Computed values

We ran PET-MAD-S 1.6 (machine-learned potential) on the indium aluminum arsenide In2AlAs3 (P-3m1) and found that its G_VRH is 32.34 GPa, its Hill Young's modulus EH is 84.00 GPa, its C11 is 113.9 GPa, its C12 is 42.64 GPa, its C13 is 50.71 GPa and its C33 is 110.0 GPa.